First-principles data

[LDA] orthorhombic Nb5W (Cmmm, no. 65): density of states within about 0.2 eV of the Fermi level = 1.267 states/eV per atom
[MS-B86bl] rhombohedral Bi3Se4 (R-3m, no. 166), at a pressure of 1 GPa: density of states within about 0.2 eV of the Fermi level = 0.390 states/eV per atom
[LAK] MnP-type nickel monosilicide, strained +5.4% in shear between [001] and [100]: density of states within about 0.2 eV of the Fermi level = 0.264 states/eV per atom
[r²SCAN] GdYP2 (R-3m), +2.4% biaxial strain in the (0001) plane, other dimensions held: density of states within about 0.2 eV of the Fermi level = 0.069 states/eV per atom, spin polarisation near the Fermi level = 39.37 %, largest spin moment on one atom = 6.792 μB